Calculated properties

| crystal | case | method | effective coordination number of W | mean bond length of W [Å] | effective coordination number of O | mean bond length of O [Å] |
|---|---|---|---|---|---|---|
| antipolar orthorhombic (Pbca) Hf0.5Zr0.5O2 co-doped with 6.25 cat.% Y and 3.12 cat.% W | stress-free, one quasi-random Zr15Hf14Y2WO64 cell | r²SCAN+rVV10 | 6.6 | 1.982 | 3.4 | 2.135 |